* near-interfacial V_O in an amorphous HfO2/InGa3Zn2O8 bilayer, both layers amorphous, z = 5.0 Å into a-InGa3Zn2O8 (z = 0 at interface 2), bonding neighbors: 2 Ga, 1 In: DFT-HSE06 (remark: one site in one model) net spin polarization N↑ − N↓ in charge state 0 0.00 μ_B, shortest distance between Ga atoms on opposite sides of the vacancy, charge state 0 2.51 angstrom
* an O vacancy with added 2 H near the interface of amorphous Al2O3 on amorphous InGaZn4O7, 2.2 Å into the amorphous InGaZn4O7 from interface 1: DFT-HSE06 (remark: one site in one model; the passivant doesn't stay bonded at the defect) net spin polarization N↑ − N↓ in charge state +4 0.00 μ_B
* an N dangling bond (backed by two Si) near the interface of nitrided SiO2 on Si(110), 0.2 Å into the Si from interface 2: DFT-HSE06 (remark: one site in one model; the defect moves or rebonds away from this site) net spin polarization N↑ − N↓ in charge state +1 0.00 μ_B, d_min of the N atom (bond to Si, q = +1) 1.689 angstrom, IAO charge of the N atom, charge state +1 -1.06 e
* a Ga dangling bond (backed by two As and one O) near the interface of Al2O3 on Ga-terminated GaAs(001), 0.7 Å into the GaAs from interface 1, the upper cation-terminated (001) face of GaAs against Al2O3: DFT-HSE06 (remark: one site in one model) net spin polarization N↑ − N↓ in charge state 0 1 μ_B, d_min of the Ga atom (bond to O, q = 0) 1.954 angstrom, IAO charge of the Ga atom, charge state 0 0.30 e, maximum on-site spin moment from Hirshfeld partitioning, on Ga, charge state 0 0.43 μ_B